DFT results

* ordered ScAl0.5In0.5O3 in Cm: DFT-PBEsol volume 11.5 Å³/atom